Computed values

formula  case  method  remark  result
non-crystalline HfO₂ with 6.7 surface OH groups per square nanometer  tris(cyclopentadienyl)lanthanum adsorbed, at a gas pressure of 10 Pa, in a 1.19 nm² simulation cell  transition-state theory on HSE06-D3(BJ)//r2SCAN+rVV10  not checked against measurements; one patch of a glass that a learned potential made  log10(equilibrium coverage) of the molecularly adsorbed species at 250 °C, as a fraction of sites and with reactions neglected 0.0
methylated a-SiO₂ (SiOCH model) with 2.8 Si-CH₃ and 1.4 OH per nm²  (1,3-cyclohexadiene)(methylcyclopentadienyl)iridium adsorbed on a full inhibitor layer of (dimethylamino)trimethylsilane (bound by SiMe3(NMe2) + H* → SiC3H9* + C2H7N; 0.7 per nm²), at a gas pressure of 10 Pa, in a 1.45 nm² simulation cell  transition-state theory on optB88-vdW//r2SCAN+rVV10  not checked against measurements; one patch of a glass that a learned potential made; the slab may have a lower form; with estimated vibrations  log10(equilibrium coverage) of the molecularly adsorbed species at 250 °C, as a fraction of sites and with reactions neglected -6.7
clean copper (111) surface  reaction [C4H11O3Si]H* + Ru(EtCp)2 → [C4H11O3Si]Ru(EtCp)* + EtCpH (Ru(EtCp)2 = bis(ethylcyclopentadienyl)ruthenium) at a full inhibitor layer of butyltrihydroxysilane (bound by Si(nBu)(OH)3 → SiC4H11O3* + ½ H2; 5.4 per nm²), slab cell with a surface area of 1.48 nm²  optB88-vdW//r2SCAN+rVV10  not checked against measurements; from a constrained structure, not a true saddle; the reference layer relaxed to a lower form  TS energy relative to separated reactants 6.10 eV; activation energy E_a referenced to the adsorbed state 6.80 eV
bare W(110)  W(CO)6 adsorbed on a full inhibitor layer of (dimethylamino)trimethylsilane (bound by SiMe3(NMe2) → SiC5H14N* + ½ H2; 2.0 per nm²), 1.48 nm² cell  rev-vdW-DF2//r2SCAN+rVV10  not checked against measurements  energy change on adsorption of the intact molecule (negative if bound) -0.38 eV
bare (100) face of TiN  reaction MoCl5 → MoCl4* + Cl* at a full inhibitor layer of octylphosphonic acid (bound by OctPO3H2 → PC8H18O3* + ½ H2; 5.0 per nm²), less one molecule per cell,, at a gas pressure of 10 Pa, in a 1.78 nm² simulation cell  transition-state theory on rev-vdW-DF2//r2SCAN+rVV10  not checked against measurements; a product has no bond to the surface, and might desorb; an unconfirmed saddle; each molecule is taken to wait as the bound ion; with estimated vibrations  decadic logarithm of the reverse reaction rate constant, k in s⁻¹, at 400 °C 6.2
clean ruthenium (0001) surface  tetrakis(dimethylamido)hafnium adsorbed on a full inhibitor layer of phenol (bound by phenol → C6H5O* + ½ H2; 2.5 per nm²), slab cell with a surface area of 1.57 nm²  transition-state theory on rev-vdW-DF2//r2SCAN+rVV10  not checked against measurements; with estimated vibrations  Arrhenius activation energy E_a,des for desorption of the intact molecule, T = 250 °C 0.64 eV; log10 of the molecular desorption rate constant in s⁻¹ at 150 °C 11.5; log10 of the molecular desorption rate constant in s⁻¹ at 250 °C 13.0